Ca8Pt2Bi (C2/m); r2SCAN; resistivity times mean free path along worst axis: 47.2 ×10⁻¹⁶ Ω m²
Sr2Au4InGe3 (P-4m2); r2SCAN; resistivity times mean free path along worst axis: 22.8 ×10⁻¹⁶ Ω m²
Pd8SiSb2 (C2/m); r2SCAN; resistivity times mean free path along worst axis: 31.6 ×10⁻¹⁶ Ω m²
LaPdP (P63/mmc); r2SCAN; resistivity times mean free path along worst axis: 169 ×10⁻¹⁶ Ω m²
Pd9ScSb2 (P4/mmm); r2SCAN; resistivity times mean free path along worst axis: 52.4 ×10⁻¹⁶ Ω m²
In2PbNaI6 (R3); r2SCAN+rVV10; resistivity times mean free path along worst axis: 156 ×10⁻¹⁶ Ω m²
Ce2GaAl5 (Amm2); r2SCAN; resistivity times mean free path along worst axis: 42.4 ×10⁻¹⁶ Ω m²
Al3Ag7Ca2 (P2/m); r2SCAN; resistivity times mean free path along worst axis: 19.2 ×10⁻¹⁶ Ω m²
Zn2Cu15Ba2 (R-3m); r2SCAN; resistivity times mean free path along worst axis: 21.5 ×10⁻¹⁶ Ω m²
RhNi4La2Sb3 (P-4m2); r2SCAN; resistivity times mean free path along worst axis: 30.0 ×10⁻¹⁶ Ω m²
Ca2ScPd4Ga3 (P-4m2); r2SCAN; resistivity times mean free path along worst axis: 44.2 ×10⁻¹⁶ Ω m²
GaPd8Ta2 (Immm); r2SCAN; resistivity times mean free path along worst axis: 66.7 ×10⁻¹⁶ Ω m²